{"compound": "HfTiN2", "space_group": "P4/mmm", "method": "GGA-PBEsol", "ΔEf [eV/atom]": -1.94}
{"compound": "ordered Mg0.5Hg0.5Se", "space_group": "R3m, #160", "method": "SevenNet-0 (machine-learned potential)", "ΔEf [eV/atom]": -0.71}
{"compound": "La2AuZn", "space_group": "P4/mmm, #123", "method": "PET-OMat-S (machine-learned potential)", "ΔEf [eV/atom]": -0.56}
{"compound": "CsCl-type CoSi", "space_group": "Pm-3m", "method": "PET-OMat-S (machine-learned potential)", "ΔEf [eV/atom]": -0.41, "lab value": "CoSi (FeSi type, P213): formation enthalpy = -24 kcal/mol"}